compound	space group	system	method	remark	result
the reaction CH3NC(CH3)NCH* → CH2NC(CH3)NCH* + H* on Al/Co-terminated CoAl(110)	-	-	harmonic transition-state theory on RPBE//rev-vdW-DF2	-	lg(k_fwd/s⁻¹) at 200 °C 1.9; lg(k_fwd/s⁻¹) at 300 °C 3.7; lg(k_fwd/s⁻¹) at 400 °C 4.9; log10 of the reverse rate constant in s⁻¹ at 300 °C, per site at unit coverages 5.0
aniline adsorbed on fluorinated bixbyite Y2O3(111), with 3.1 bridging F per nm²	-	coverage 0.52 per nm², intact	HSE06-D3//r²SCAN+rVV10	not checked against measurements	adsorption energy E_ads (negative = exothermic) -1.98 eV
bare TiN(100)	-	reaction [CHO2]* + MoO2Cl2 → Cl* + [CHO2]MoO2Cl* at a full inhibitor layer of HCOOH (bound by HCOOH → CHO2* + ½ H2; 5.6 per nm²), 1.78 nm² cell, gas at 10 Pa	transition-state theory on rev-vdW-DF2//r²SCAN+rVV10	not checked against measurements; from a constrained structure, not a true saddle; the constraint may raise the top; with estimated vibrations	Arrhenius activation energy of the surface reaction starting from the adsorbed state at 400 °C 0.92 eV; common logarithm of the forward reaction rate coefficient (per second, from the adsorbed state) at 400 °C 3.6; log10(forward TOF / s⁻¹) at 400 °C, without the back reaction -6.2
Re on W's site in free-standing monolayer WSe2 (2H) under 2% biaxial tension	-	-	r²SCAN+rVV10	not checked against measurements	zero-charge defect formation energy, elemental metal reservoirs hcp Re and bcc W 1.48 eV
CH3CH2CHCH2 adsorbed on the Ir (111) facet	-	-	optB88-vdW//rev-vdW-DF2	the same calculation in rev-vdW-DF2 missed its lab check on binding energies	adsorption free energy in the harmonic approximation at 200 °C and 10 Pa -0.06 eV; adsorption free energy in the harmonic approximation at 300 °C and 10 Pa 0.21 eV; adsorption free energy in the harmonic approximation at 400 °C and 10 Pa 0.48 eV
MgO	-	point defect B_O, charge state +3, B relaxed off-center, resembling an interstitial–vacancy pair	HSE06	-	minimum principal value of the onsite force-constant tensor Φii of the boron atom 23.9 eV/Å²; middle eigenvalue of the on-site force-constant matrix of B 27.0 eV/Å²; on-site spring constant k_max of boron in the direction of greatest stiffness 27.0 eV/Å²
Hf0.5Zr0.5O2:(Ga,Ta) in the polar Pca2₁ phase, on 12.5% and 12.5% of cation sites respectively	-	stress-free, Hf12Zr12Ga4Ta4O64 SQS supercell, one configuration	r2SCAN	not checked against measurements	cell length a 5.339 Å; lattice constant b 4.995 Å; c lattice parameter 5.049 Å
amorphous mixed oxide of indium, gallium and zinc in the atomic proportions 10:1:1	-	In atom (bonded to 4 O at 1.98 to 2.09 Å), defect-free, melt-quenched sample 3	HSE06 on r²SCAN geometries	such values missed their lab check, which had only other elements; a learned potential made the glass	QCC C_Q for In-115 -294 MHz
hydrogen abstraction from N2H4* by acac*, yielding NH2NH* and Hacac*, on Rh(211)	-	Hacac: acetylacetone (enol), acac: acetylacetonate	harmonic transition-state theory on optB88-vdW//rev-vdW-DF2	the same calculation in rev-vdW-DF2 missed its lab check on barriers	log10 of the reverse rate constant in s⁻¹ at 300 °C, per site at unit coverages 8.6
baddeleyite-type HfO2	-	N_O–N_O pair, charge +2, at a 3-fold site of O, C1 symmetry, atom: one of the defect's two N, with 1 N and 3 Hf as neighbours	r2SCAN	the ground state's spin is unsure	maximum eigenvalue of the atom's 3×3 on-site Hessian block (all other atoms frozen) 55.0 eV/Å²; on-site force constant along the intermediate principal axis (all other atoms fixed) 13.1 eV/Å²; smallest eigenvalue of the on-site force-constant matrix with all other atoms held fixed 9.01 eV/Å²
GaN	-	F_N–F_N pair, charge +2, atom: F with 3 Ga at 2.05 to 2.15 Å and 1 F at 2.53 Å, part of the defect	HSE06 ΔSCF on r²SCAN geometries	such values missed their lab check, which had only other elements	F 1s core-level binding energy shift relative to substitutional F on the N site in charge state +2 -0.31 eV
amorphous Si3N4 film surface with NH2 and NH site densities of 4.3 and 4.3 nm⁻², respectively	-	reaction [C5H7O2]* + Hf(MeCp)2Me(OMe) → Me* + [C5H7O2]Hf(MeCp)2(OMe) (Hf(MeCp)2Me(OMe) = methoxo(methyl)bis(methylcyclopentadienyl)hafnium) at a full inhibitor layer of acetylacetone (enol) (bound by Hacac + NH2* → C5H7O2* + NH3; 3.4 per nm²), A = 1.16 nm² per cell	ωB97M-V//r²SCAN+rVV10	not checked against measurements; from a constrained structure, not a true saddle; its edge-sharing tetrahedra may be unusually reactive; one patch of a glass that a learned potential made; the slab has a lower form	ΔE‡ relative to the separated reactants 5.05 eV; energy barrier with respect to the adsorbed state 5.97 eV
the gas-phase dissociation CHCl2I⁻ (in loosely held pieces) → CCl2I + H⁻	-	-	ωB97M-V//ωB97X-D3(BJ)	not checked against measurements	energy change on dissociation at 0 K 4.68 eV
gas-phase reaction Ti(SMe)4 → Ti(SMe)3 + SMe	-	-	a collision-limit estimate on CCSD(T)//PBE0-D3(BJ)	not checked against measurements	log10 of the upper-bound first-order rate constant (s⁻¹) in the high-pressure limit at 200 °C -14.6; log10 of the upper-bound first-order rate constant (s⁻¹) in the high-pressure limit at 300 °C -8.8; log10 of the upper-bound first-order rate constant (s⁻¹) in the high-pressure limit at 400 °C -4.7
Si dangling bond (three Si back-bonds) near the interface of SiO2 on Si0.75Ge0.25(001) coherently strained to Si	-	0.8 Å into the Si0.75Ge0.25 from interface 2, total charge 0, reaction: Si• + H2 → Si-H + H	r²SCAN + transition-state theory with a kT/h prefactor	one path at one site in one model; the released atom ends up bonded, not free; an end point may not be fully relaxed; the same calculation in HSE06 missed its lab check	base-10 logarithm of the zero-point-corrected forward rate in s⁻¹ at 125 °C 0.7; base-10 logarithm of the zero-point-corrected forward rate in s⁻¹ at 400 °C 5.9
amorphous mixed oxide of indium, gallium and zinc in the atomic proportions 2:3:1	-	Ga atom (bonded to 4 O at 1.83 to 1.85 Å), defect-free, melt-quenched sample 2	HSE06 on r²SCAN geometries	such values missed their lab check; a learned potential made the glass	⁷¹Ga quadrupolar coupling constant C_Q -7.6 MHz
melt-quenched amorphous InGaZnO4 (quench rate 3 K/ps)	-	O atom (bonded to 1 In, 1 Ga and 2 Zn; 3.25 Å from the defect) at an O vacancy (charge +2; the missing O was bonded to 2 In, 1 Ga and 1 Zn; nearest metals In at 2.3 Å, Zn at 2.4 Å, In at 2.4 Å, Ga at 2.7 Å and Zn at 3.2 Å)	r2SCAN	not checked against measurements; a learned potential made the glass; without the cell's charged background, about 0.2 eV higher per unit of positive charge; with the core hole its sign may differ	O 1s BE shift (initial state only) vs. mean O BE of the defect-free film 0.27 eV; initial-state ΔBE(O 1s) vs. the same atom without the defect 0.40 eV
tetragonal (P42/nmc) ZrO2 with Y on 6.25% of the cation sites and compensating vacancies on 1.56% of the O sites	-	stress-free, one quasi-random Zr30Y2O63 cell	r2SCAN	-	shortest edge length of the pseudo-cubic unit cell 5.108 Å; pseudocubic lattice parameter bpc, with apc ≤ bpc ≤ cpc 5.114 Å; maximum pseudocubic lattice parameter 5.206 Å
oxygen vacancy (V_O) close to the interface between amorphous HfO2 and amorphous InGaZnO4	-	a-InGaZnO4 side, 2.4 Å from interface 1, local coordination 1 Ga + 2 In + 1 Zn	TASK	one site in one model; includes a wider rearrangement of the stack; not converged with the cell's size; a lower structure may be missing; the same calculation in HSE06 missed its lab check	defect effective U parameter centered on charge state +1 -1.08 eV
CoSi2	#225	free-standing (111) slab, 0.61 nm thick,, atomic layers: 6, termination: Si on Co (both surfaces), as-cut outer layer spacing: 0.77 Å, adsorbate: Cl (ordered, top surface), coverage: 8.2 atoms/nm², temperature: 300 K, current direction: [10-1]	RPBE on rescaled r²SCAN geometries	not checked against measurements	ballistic-limit G/W (chemical potential shift Δμ = -0.2 eV) 5.23 G₀/nm; ballistic-limit G/W (chemical potential shift Δμ = -0.1 eV) 4.68 G₀/nm; ballistic-limit G/W (chemical potential shift Δμ = +0.1 eV) 3.38 G₀/nm; ballistic-limit G/W (chemical potential shift Δμ = +0.2 eV) 3.18 G₀/nm
non-crystalline In-Zn oxide of metal composition In:Zn = 5:1	-	O atom (bonded to 4 In; 3.11 Å from the defect) at an O vacancy holding one H (charge +1; as H on metal; the missing O was bonded to 4 In; nearest metals In at 2.0 Å, In at 2.2 Å, In at 2.8 Å, In at 3.0 Å and In at 3.6 Å)	r2SCAN	not checked against measurements; a learned potential made the glass; without the cell's charged background, about 0.2 eV higher per unit of positive charge; with the core hole its sign may differ	O 1s BE shift (initial state only) vs. mean O BE of the defect-free film -0.23 eV; initial-state ΔBE(O 1s) vs. the same atom without the defect -0.10 eV
H/Ge(001)-(2×1), H-covered everywhere but the reaction site	-	reaction Si2H6(g) → Si2H5* + H* (dissociative adsorption) at the two atoms of one dimer (bare Ge and bare Ge), A = 2.56 nm² per surface cell	transition-state theory on HSE06-D3(BJ)//r²SCAN+rVV10 with a ωB97M-V cluster correction	r2SCAN+rVV10 missed its lab check on barriers	log₁₀ of the rate of crossing the barrier from the gas, per free site, in s⁻¹, at p = 1 Torr and T = 300 °C 0.4; log₁₀ of the rate of crossing the barrier from the gas, per free site, in s⁻¹, at p = 1 Torr and T = 400 °C 0.6; log₁₀ of the rate of crossing the barrier from the gas, per free site, in s⁻¹, at p = 1 Torr and T = 500 °C 0.8; log10(k/s⁻¹) from the adsorbed state at 300 °C 6.0; log10(k/s⁻¹) from the adsorbed state at 400 °C 6.9; log10(k/s⁻¹) from the adsorbed state at 500 °C 7.5
rhombohedral Sb2Te3	#166	point defect Si_i, chemical potentials referenced to the elemental phases	r²SCAN+rVV10 with HSE06 band edges	an unsure finite-size correction; a lower state may be missing; not checked against measurements	formation energy with the Fermi level at midgap 1.62 eV; favoured charge state with the Fermi energy at the middle of the band gap 2 e
PtCl2* + H* → PtCl* + HCl* on the Si-terminated PtSi(011) surface (b < a < c)	-	-	harmonic transition-state theory on RPBE//rev-vdW-DF2	the saddle is only one stage's, and another may be higher; DFT didn't follow the whole path	lg(kf/s⁻¹) at 200 °C, site-normalised, unit coverages -3.3; lg(kf/s⁻¹) at 300 °C, site-normalised, unit coverages -0.3; lg(kf/s⁻¹) at 400 °C, site-normalised, unit coverages 1.8; log10 of the reverse rate constant in s⁻¹ at 300 °C, per site at unit coverages 8.7
reaction Al(N(CH3)2)2(CH3)* → Al(N(CH3)2)(CH3)* + N(CH3)2* on Al-terminated Al3Ta(110)	-	-	rev-vdW-DF2	-	breaking Al-N bond distance at the TS 2.81 Å; rigid-slab imaginary frequency at the first-order saddle point, given as a positive number 180 1/cm; q_ads(TS), net Bader charge -1.05 e; ZPE difference between transition state and initial state -0.04 eV
CH2CCHC(CH2)OH–ScSi(010) adsorption system (scandium/silicon surface termination, Miller indices in the c < a < b setting)	-	-	rev-vdW-DF2	-	adsorption-induced change in zero-point energy -0.03 eV; Bader net charge Q_ads -1.36 e; adsorption-induced work function shift Δφ for a surface area of 1.16 nm² per adsorbate 0.42 eV; highest-frequency harmonic mode of the adsorbate 3326 1/cm
atomic molybdenum adsorbed as a layer on Si-terminated Mo3Si(110)	-	in-plane cell area 1.35 nm²	rev-vdW-DF2	lies above a mixture of thinner and denser layers in rev-vdW-DF2	electron work function at a surface coverage of 3.0 nm⁻² 4.29 eV; mean Bader partial charge summed over each adsorbate, at 3.0 adsorbates per square nanometer 0.10 e; electron work function at a surface coverage of 5.9 nm⁻² 4.19 eV; mean Bader partial charge summed over each adsorbate, at 5.9 adsorbates per square nanometer 0.07 e; electron work function at a surface coverage of 8.9 nm⁻² 4.30 eV; mean Bader partial charge summed over each adsorbate, at 8.9 adsorbates per square nanometer 0.05 e
AlSc	#221	bound H–vacancy pair, with the vacancy on the Sc site,, 2 Al and 3 Sc around the hydrogen atom	r2SCAN	-	d_min(H-Al) 1.90 Å; d_min(H-Sc) 2.12 Å; distance from H to the nearest occupied ideal Al lattice site 1.70 Å; d(H–nearest vacant Sc site) 2.6 Å
non-crystalline Ga-Zn oxide of metal composition Ga:Zn = 2:1	-	O atom (neighbours Ga at 1.85 Å (which has 4 O), Zn at 1.94 Å (4 O), Zn at 2.09 Å (4 O), Zn at 2.14 Å (2 O); 2.93 Å from the defect) at an O vacancy (charge 0; the missing O was bonded to 1 Ga and 2 Zn; nearest metals Zn at 1.3 Å, Ga at 1.8 Å, Zn at 2.8 Å, Ga at 3.0 Å and Zn at 3.1 Å)	LAK ΔSCF on r²SCAN geometries	not checked against measurements; a learned potential made the glass; includes a lasting rearrangement of the glass	O 1s XPS binding energy shift vs. the mean over O atoms in the defect-free film -0.01 eV
amorphous mixed oxide of indium, gallium and zinc in the atomic proportions 2:1:1	-	O atom (bonded to 2 In and 1 Ga; 1.78 Å from the defect) at interstitial H (charge -1; as a hydroxyl; nearest metals Zn at 2.5 Å, Ga at 2.8 Å, In at 2.8 Å, In at 3.0 Å and In at 3.0 Å)	HSE06 on r²SCAN geometries	such values missed their lab check; a learned potential made the glass; it may ionize in a larger cell; metals trap two of the electrons, and in HSE06 such forms are almost never as stable as charge +1	C_Q(¹⁷O) -4.28 MHz
m-phase (P21/c) ZrO2 containing 6.25 at.% Sr on a cation basis and compensating V_O on 3.12% of the O sites, with Sr successively filling adjacent cation planes parallel to (001) of the polar phase	-	fully relaxed Zr30Sr2O62 supercell	PBEsol	not checked against measurements	energy difference from the polar Pca2_1 phase, E − E(Pca2_1) -39.0 meV per formula unit
otherwise H-covered Si(001)-2×1 with rebonded SB steps	-	reaction P(SiH3)3(g) → P(SiH3)2* + SiH3* (dissociative adsorption) at two neighbouring rebonded atoms at a step's foot (bare Si and bare Si), 4.73 nm² cell	HSE06-D3(BJ)//r²SCAN+rVV10	not checked against measurements	binding energy before reaction (negative if bound) -1.98 eV; energy change on going from the separated reactants to the product -3.27 eV